First-principles data

Formula & Space group & System & Theory & Remark & Result \\
\hline
3-layer stack of MoSi2N4 in AbBcBbA CaAbAaC AcCbCcA stacking & - & stacking sequence read from the bottom up, capital letters denote anions & r2SCAN+rVV10 & not checked against measurements & proportion of the conduction-band-edge state localised in layer 2 from the bottom 0.00 %; proportion of the conduction-band-edge state localised in layer 3 from the bottom 0.00 % \\
zinc oxide & - & substitutional Cl impurity at the O site (Cl_O) & r2SCAN with HSE06 band edges + a hydrogenic model with r2SCAN's band mass & the host's gap may be too narrow; this method missed its lab check & (+1/0) defect level above the top of the valence band 2.51 eV; (+1/0) defect level below the bottom of the conduction band 0.03 eV \\
Ca₂Cu & Pnma & DFT-r2SCAN optimised structure, b_0 < a_0 < c_0 & DFT-r2SCAN & without dispersion, so weakly bound layers or chains may lie too far apart & specific Sharvin conductance, (001) plane 0.356 ×10¹⁵ S/m²; specific Sharvin conductance, (100) plane 0.360 ×10¹⁵ S/m²; specific Sharvin conductance, (010) plane 0.384 ×10¹⁵ S/m²; specific Sharvin conductance, (110) plane 0.391 ×10¹⁵ S/m²; specific Sharvin conductance, (101) plane 0.350 ×10¹⁵ S/m²; specific Sharvin conductance, (011) plane 0.399 ×10¹⁵ S/m² \\
Si(100)-(2×1):Cl with one Cl per dimer atom & - & reaction PH2(tBu) → PH(tBu)* + H* (opening one of the surface's Si-Si bonds; PH2(tBu) = (tert-butyl)phosphine), in-plane cell area 1.18 nm², pressure of the gas 10 Pa & transition-state theory on HSE06-D3(BJ)//r2SCAN+rVV10 & r2SCAN+rVV10 missed its lab check on sticking probabilities; the product can fall back, so it assumes a further step that takes 1 s; with estimated vibrations & log10 of the net turnover frequency in s⁻¹ at 150 °C, neglecting competing reactions -17.9; log10 of the net turnover frequency in s⁻¹ at 250 °C, neglecting competing reactions -17.3; log10 of the net turnover frequency in s⁻¹ at 350 °C, neglecting competing reactions -16.8; log10 of the net turnover frequency in s⁻¹ at 450 °C, neglecting competing reactions -16.5 \\
methylated a-SiO₂ (SiOCH model) with 2.8 Si-CH₃ and 1.4 OH per nm² & - & reaction [C4H12NSi]* + Ru(tmm)(CO)3 → [C4H12NSi]Ru(tmm)(CO)2* + CO (Ru(tmm)(CO)3 = tricarbonyl(trimethylenemethane)ruthenium) at a full inhibitor layer of bis(dimethylamino)dimethylsilane (bound by SiMe2(NMe2)2 + H* → SiC4H12N* + C2H7N; 0.7 per nm²), in-plane cell area 1.45 nm², pressure of the gas 10 Pa & transition-state theory on ωB97M-V//r2SCAN+rVV10 & not checked against measurements; an unconfirmed saddle; one patch of a glass that a learned potential made; the slab may have a lower form; with estimated vibrations & log10 of the net turnover frequency in s⁻¹ at 150 °C, neglecting competing reactions -15.9; log10 of the net turnover frequency in s⁻¹ at 250 °C, neglecting competing reactions -13.0; log10 of the net turnover frequency in s⁻¹ at 350 °C, neglecting competing reactions -11.0 \\
GaN(10-10), with one F on each top Ga and one H on each top N & - & band of the bend of NH bonded to three Ga (12 modes per cell), 1.0 nm² cell & rev-vdW-DF2 & not checked against measurements & infrared intensity per cell for polarization perpendicular to the surface 8.8 km/mol \\
amorphous In-Zn-O with In:Zn = 1:3 & - & Zn atom (bonded to 5 O; 2.63 Å from the defect) at interstitial H (charge -1; as H on metal; nearest metals Zn at 1.6 Å, Zn at 1.8 Å, In at 2.2 Å, Zn at 2.6 Å and Zn at 3.4 Å) & DFT-r2SCAN & such values missed their lab check; a learned potential made the glass; usually not the lowest form at this charge; includes a lasting rearrangement of the glass & ⁶⁷Zn NMR quadrupolar coupling parameter C_Q 18.8 MHz; electric field gradient asymmetry parameter 0.42 \\
CH₂C* → CH₂* + C* on Al-terminated Al₃Ta(110) & - & - & rev-vdW-DF2 & - & d_TS(C–C) of the breaking bond 2.50 Å; absolute value of the transition-state imaginary frequency, frozen slab 18 cm^-1; zero-point energy contribution to the forward activation barrier -0.11 eV \\